Computed values

Compound & Symmetry & Theory & Result \\
\hline
ZrV2O6 & Cm & HSEsol & computed smallest valence-to-conduction band separation at the same k-point 2.29 eV; bandgap calculated with spin–orbit coupling (SOC) 2.21 eV; D_calc 4.86 g/cm³; signed distance to the hull of all other phases (positive above) 61 meV/atom \\
SrBiO3 & R3 & DFT-HSE06 & computed smallest valence-to-conduction band separation at the same k-point 2.98 eV \\